Simulation summary

[DFT-r2SCAN] trigonal GeTiO4 (P312) (remark: doubtful): hole effective mass mh* harmonically averaged over directions = 2.542 mₑ
[DFT-r2SCAN] orthorhombic Fe6Co5Ni (Cmmm), (010) slab, 11.9 Å film: surface formation energy = 2.56 J m⁻²
[DFT-PBEsol] Ni2In-type Zr2Al, (11-20) slab, 9.7 Å film: surface formation energy = 1.84 J m⁻²
[rev-vdW-DF2] rhombohedral SnZnSe2 (R3m), ultrathin sheet, 2 layers: hole effective mass mh* harmonically averaged over directions = 0.985 mₑ
[DFT-PBEsol] cubic GdScFe4 (F-43m), neutral point defect V_Gd, 24-atom cell (remark: not the ground state): mean outward NN displacement Δr around the defect = -0.082 Å, maximum host-atom displacement = 0.378 Å
[PBEsol+D3(BJ)] monoclinic ordered In0.2Ga0.8P0.2Sb0.8 (Cm), (010) slab, 6.4 Å film (remark: doubtful: it includes the strain energy of another functional's geometry): surface formation energy = 0.83 J m⁻²
[DFT-PBEsol] rhombohedral NaSbTe2 (R-3m): E_form = -0.44 eV/atom
[PBE+rVV10L] rock-salt NaCl (Fm-3m), (110) slab, 6.0 Å film (remark: doubtful: it includes the strain energy of another functional's geometry): surface formation energy = 0.42 J m⁻²; vs observed: NaCl (Fm-3m): surface energy 0.3 J/m² (single crystal)
[HSE06@PBE] rhombohedral MoSeTe (R3m), ultrathin sheet, 3 layers (remark: doubtful): electron affinity (EA) = 5.02 eV
[DFT (LDA)] monoclinic ordered Ge0.125Si0.875 (Pm), point defect As_Si (site 1 of 7), 1 in 28: calculated E_LUMO − E_HOMO = 0.000 eV
[DFT-PBEsol] HfZr3S8 (P1): volume per atom = 19.4 A^3/atom
[DFT-PBE] tetragonal LiBGeO4 (I-4), (100) slab, 11.3 Å film: ionisation energy = 7.18 eV
[rev-vdW-DF2] C49-titanium disilicide, (001) slab, 12.5 Å film: N(E) within ~0.2 eV of EF = 0.292 states/eV per atom
[DFT-r2SCAN] tetragonal GaAl2Sb3 (I-4m2), point defect Ge_Sb (next to 4 Al), 1 in 15: substitutional energy = 1.01 eV
[DFT-PBE] FeB-type titanium monosilicide, (010) slab, 7.2 Å film: N(E) within ~0.2 eV of EF = 0.693 states/eV per atom
[r2SCAN+D4] wurtzite cadmium(II) telluride, (10-10) slab, 4.0 Å film: ionisation energy = 5.53 eV; vs observed: CdTe (phase not stated): ionisation energy 5.78 eV (photothreshold)
[DFT-PBEsol] monoclinic ordered K0.5Rb0.5YCdAs2 (Cm) (remark: doubtful): average electron effective mass = 0.33 mₑ
[r2SCAN+rVV10] indium monoantimonide-I, (110) slab, 7.0 Å film (remark: doubtful: it includes the strain energy of another functional's geometry): surface formation energy = 0.56 J m⁻²
[HSE06+D3(BJ)] orthorhombic MgZnSiO4 (Imma), neutral point defect V_Si, 28-atom cell: calculated largest gap near EF = 2.494 eV, calculated E_LUMO − E_HOMO = 0.000 eV, net spin magnetisation per cell = 4 μB, maximum local spin moment = 0.434 μB
[DFT-PBE] rhombohedral nickel gallium oxide (R3m), point defect Fe_Ni (4-fold site), 1 in 4 (remark: doubtful): substitutional energy = -0.96 eV
[DFT-PBEsol] orthorhombic HfZrTiN3 (Imm2), (010) slab, 8.9 Å film: surface formation energy = 1.61 J m⁻²
[DFT-PBEsol] hexagonal Ge3C (P63mc), (10-10) slab, 12.5 Å film: WF = 4.76 eV
[DFT-r2SCAN] Ti6Ir7Al16 (Fm-3m) (remark: doubtful): N(E) within ~0.4 eV of EF = 0.429 states/eV per atom
[PBEsol+D3(BJ)] cubic trigermanium tetranitride (I-43d), neutral point defect V_N, 28-atom cell: net spin magnetisation per cell = 0.926 μB, maximum local spin moment = 0.204 μB
[DFT-PBE] Al2CS (R-3m), (11-20) surface, 9.6 Å film: ⟨dNN⟩ = 2.122 Å, film thickness measured between the outermost atomic centers = 8.428 Å, closest atom–atom distance = 1.969 Å
[DFT-PBE] η-AuSn4 (Ccce), (001) surface, 10.0 Å film: WF = 4.28 eV
[DFT-PBEsol] monoclinic ordered Ge0.25Si0.75O2 (P2/m), neutral point defect V_O (site 3 of 4), 48-atom cell, from the pure elements (remark: doubtful): E_f = 6.61 eV
[revTPSS] HfZrCN (P3m1): N(E) within ~0.4 eV of EF = 0.321 states/eV per atom
[DFT-PBEsol] Pt3CoSi4 (Cmc21): mass per unit volume = 11.20 g cm⁻³, ⟨dNN⟩ = 2.340 Å, lattice constant a = 7.064 Å, b = 11.77 Å, c = 5.395 Å, mean separation ⟨d⟩ between cobalt and its 10 closest neighbors = 2.568 Å
[MACE-MPA-0 (machine-learned potential)] Mg2ZnCdW4O16 (C2): volume per atom = 12.0 A^3/atom
[revPBE] monoclinic InGaAlAs3 (Cm), (010) slab, 6.2 Å film (remark: doubtful: it includes the strain energy of another functional's geometry): surface formation energy = 0.52 J m⁻²
[DFT-PBEsol] PtNiAl2 (I4/mmm): N(E) within ~0.2 eV of EF = 0.413 states/eV per atom, shear modulus (VRH average) = 48.32 GPa, E_Hill = 133.0 GPa, second-order elastic constant C11 = 281.6 GPa, second-order elastic constant C12 = 94.86 GPa, second-order elastic constant C13 = 169.3 GPa